## LaPd8In2 (space group P-1), Au substituting for Pd (site 4 of 4), 1 in 24
DFT-PBEsol results
cell length a: 4.150 Å
unit cell dimension b: 6.512 Å
lattice constant c: 7.488 Å
average distance from the dopant site to its 12 nearest neighbors: 2.901 Å
volumetric strain based on volume per atom: 0.527 %

## Pd2Ni (space group C2/m), substitutional Au on the Pd site (12-fold site), 1 in 24
DFT-PBEsol results
cell length a: 10.20 Å
unit cell dimension b: 2.717 Å
lattice constant c: 6.071 Å
average distance from the dopant site to its 12 nearest neighbors: 2.722 Å
volumetric strain based on volume per atom: 0.483 %

## scheelite-type SrMoO4, substitutional Ga on the Mo site, 1 in 4
DFT-r2SCAN results
cell length a: 5.424 Å
lattice constant c: 12.05 Å
average distance from the dopant site to its 4 nearest neighbors: 1.851 Å
volumetric strain based on volume per atom: 0.697 %

## Mn3Pt2Ni5 (space group Pmmm)
DFT-r2SCAN results
cell length a: 2.767 Å
unit cell dimension b: 3.305 Å
lattice constant c: 13.81 Å
ρ_calc: 11.16 g/cm³
average nearest-neighbor distance ⟨d_NN⟩: 2.547 Å
shortest interatomic distance: 2.514 Å

## Sr2CaNi7B2 (space group C2/m), Pt substituting for Ni (6-fold site), 1 in 21
DFT-r2SCAN results
cell length a: 8.998 Å
unit cell dimension b: 5.192 Å
lattice constant c: 7.852 Å
average distance from the dopant site to its 6 nearest neighbors: 2.732 Å
volumetric strain based on volume per atom: 0.963 %

## Pd4In3Al (space group R3), substitutional Cd on the In site, 1 in 12
DFT-r2SCAN results
cell length a: 7.369 Å
lattice constant c: 8.703 Å
average distance from the dopant site to its 13 nearest neighbors: 2.963 Å
volumetric strain based on volume per atom: -0.137 %

## TaW3S5Se3 (space group P1), substitutional As on the Se site (site 3 of 3), 1 in 6
r2SCAN+D3(BJ) results
cell length a: 3.264 Å
unit cell dimension b: 5.655 Å
lattice constant c: 12.87 Å
average distance from the dopant site to its 3 nearest neighbors: 2.534 Å
volumetric strain based on volume per atom: -0.313 %

## Ti3Cr3CN5 (space group P3m1)
DFT-r2SCAN results
remark: not the ground state
cell length a: 2.988 Å
lattice constant c: 14.52 Å

## Y2Hf3Zn2 (space group R3m), substitutional Cd on the Zn site (next to 4 Hf, 4 Y and 3 Zn), 1 in 8
DFT-r2SCAN results
cell length a: 4.977 Å
lattice constant c: 22.15 Å
average distance from the dopant site to its 11 nearest neighbors: 3.138 Å
volumetric strain based on volume per atom: 1.151 %

## Ni3Si (space group Pm-3m), substitutional Ir on the Si site, 1 in 8
DFT-r2SCAN results
cell length a: 3.483 Å
average distance from the dopant site to its 12 nearest neighbors: 2.501 Å
volumetric strain based on volume per atom: 1.588 %

## Fe2CrCSn (space group P4/mmm)
DFT-r2SCAN results
cell length a: 3.906 Å
lattice constant c: 4.061 Å

## Zr2Ta3C5 (space group R-3m), substitutional O on the C site (site 3 of 3), 6.67% O
DFT-r2SCAN results
cell length a: 3.227 Å
lattice constant c: 39.55 Å
average distance from the dopant site to its 6 nearest neighbors: 2.413 Å
volumetric strain based on volume per atom: 0.702 %